HSE06 run on Y4In2O (P2_1/m), C dopant on an O site, 1 out of 4 finished: electronic DOS in a window of about ±0.4 eV centered on the Fermi energy = 0.468 states/eV per atom
optB86b-vdW run on Ca8BiSb5 (I-4), Sn dopant on a Sb site (site 1 of 2), 1 out of 10 finished: electronic DOS in a window of about ±0.4 eV centered on the Fermi energy = 0.547 states/eV per atom
PBEsol run on Zr4Mo4CN7 (Pm) finished: electronic DOS in a window of about ±0.4 eV centered on the Fermi energy = 0.396 states/eV per atom
r²SCAN run on La6CuSe5 (C2/m), neutral La vacancy (site 2 of 2), 36-atom cell finished: electronic DOS in a window of about ±0.4 eV centered on the Fermi energy = 0.624 states/eV per atom
r²SCAN run on Ag2FeCuAs2O8 (P-4) finished: electronic DOS in a window of about ±0.4 eV centered on the Fermi energy = 0.174 states/eV per atom, spin polarisation in the vicinity of the Fermi level = -99.49 %, maximum site-projected spin moment = 3.609 μ_B, ΔH_mix relative to AgCuAsO4 (I-4) and AgFeAsO4 (I-4) = -4.647 meV per atom
HSE06 run on Ca3Pd9B2Ge (P-3), Cd dopant on a Ca site (12-fold site), 1 out of 9 finished: electronic DOS in a window of about ±0.4 eV centered on the Fermi energy = 0.277 states/eV per atom
HSE06 run on LaPdHg (P31m), Zn dopant on a Pd site (next to 6 Hg and 3 La), 1 out of 9 finished: electronic DOS in a window of about ±0.4 eV centered on the Fermi energy = 0.562 states/eV per atom
r2SCAN+SOC run on RaAs3 (C2/m), Cs dopant on a Ra site, 1 out of 8 finished: electronic DOS in a window of about ±0.4 eV centered on the Fermi energy = 0.122 states/eV per atom
PBEsol run on Ga6N3P2As (Pm), neutral P vacancy (site 1 of 2), 24-atom cell finished: electronic DOS in a window of about ±0.4 eV centered on the Fermi energy = 0.137 states/eV per atom
r²SCAN run on Zr5Pb3Sb (P6_3/mcm), neutral Zr antisite on the Pb site, 36-site supercell finished: electronic DOS in a window of about ±0.4 eV centered on the Fermi energy = 0.569 states/eV per atom
PBEsol run on Hf4Nb2C3N3 (P2/m), neutral vacant Nb site (next to 4 C and 2 N), 24-site supercell finished: electronic DOS in a window of about ±0.4 eV centered on the Fermi energy = 0.223 states/eV per atom
r²SCAN run on Hf4GaGeC2 (P-6m2) finished: electronic DOS in a window of about ±0.4 eV centered on the Fermi energy = 0.302 states/eV per atom